Simulation summary

| Crystal | Symmetry | Method | First-stage gravimetric selenium release capacity [%] |
|---|---|---|---|
| Cs2Re2Se5 | #167 | r2SCAN+rVV10 | 3.4 |